Calculated properties

- bare Mo(110), reaction C3H10NSi* + H2 → C3H11NSi + H* at a full inhibitor layer of hexamethyldisilazane (bound by SiMe3(NHSiMe3) → SiC3H10N* + SiC3H9*; 1.3 per nm²), 1.54 nm² cell: r2SCAN+rVV10 QTAIM charge of the reacting N atom at the transition state -1.57 e
- β-phase Si₃N₄(0001) with mixed surface termination, 6.0 NH₂ plus 6.0 NH per nm², etch step (*N)2SiF2 + H(g) → (*N)SiHF2 + *N• (H• breaking the Si-N back bond, from the Si side; once the site has reacted with 1 HF; the site also has a dative bond to *NH2), cell area 1.50 nm²: r2SCAN+rVV10 Bader atomic charge of the reacting nitrogen atom in the transition-state structure -1.87 e, Bader atomic charge of the reacting silicon atom in the transition-state structure 3.21 e, Bader atomic charge of the reacting hydrogen atom in the transition-state structure -0.65 e